baddeleyite-type hafnium dioxide, Sn-vacancy pair (Sn_Hf–V_O), charge +1, spin 1/2, on the O site with 3 Hf at a mean 2.08 Å, about C1 symmetry, nucleus: O with 3 Hf at 2.06 to 2.09 Å, 3.54 Å from the atom with the most spin / r²SCAN on HSE06 geometries (remark: this charge is never the stable one; in a test radical the isotropic part was over 25% off the all-electron value) / ¹⁷O A_iso: -8.88 MHz / uniaxial hyperfine constant b of the oxygen-17 nucleus (A∥ = a + 2b): -2.57 MHz